Simulation summary

| crystal | symmetry | system | functional | remark | result |
|---|---|---|---|---|---|
| PtAl4Si | P4/mmm | neutral Pt-on-Al antisite, 24-atom cell | SCAN+rVV10 | - | electronic density of states near the Fermi level (within about 0.4 eV) 0.295 states/eV per atom |
| Li2Nb2Se3S | P3m1 | - | PBEsol | - | Debye temperature (elastic) 391.2 K |
| Rb$_{2}$LiAsO$_{4}$ | P2$_{1}$, #4 | barium-on-rubidium substitution (7-fold site), substitution level 1/8 | PBEsol | doubtful: it relaxed to a cell whose proportions differ from the given one's by over 8% | M$_{tot}$ per cell 1 μ_B; highest spin moment of any atom 0.227 μ_B |
| NbMo$_{3}$Se$_{7}$Te | P1, #1 | aluminum-on-molybdenum substitution (next to 5 Se and 1 Te), substitution level 1/6 | r2SCAN+D3(BJ) | - | unit-cell parameter a 3.413 angstrom; b-axis length 5.900 angstrom; cell length c 13.45 angstrom; avg. dopant–NN distance (6 neighbors) 2.555 angstrom; volume change per atom 2.281 % |
| CsAg$_{3}$Se$_{2}$ | C2/m, #12 | neutral selenium monovacancy (site 2 of 2), simulation box of 36 atoms | LDA | - | calculated largest eigenvalue gap in the neighborhood of the Fermi level 0.536 eV; calculated HOMO-LUMO energy gap ΔE$_{HL}$ 0.536 eV |
| IrRh$_{2}$Pt | P4/mmm, #123 | (110) face, d$_{slab}$ = 3.8 Å | PBEsol | - | electron work function 5.6 eV |
| ordered In$_{0.5}$Ga$_{0.5}$P | Cm, #8 | (010) face, d$_{slab}$ = 4.0 Å | r2SCAN+SOC | doubtful: it includes the strain energy of another functional's geometry | γ$_{surf}$ 0.6 J m⁻² |
| ordered CdS$_{0.2}$Se$_{0.8}$ | I$\bar{4}$, #82 | neutral interstitial selenium, 30-atom supercell, referenced to the pure elements | r2SCAN+D3(BJ)-ATM | doubtful: it includes the strain energy of another functional's geometry | energy of formation 1.5 eV |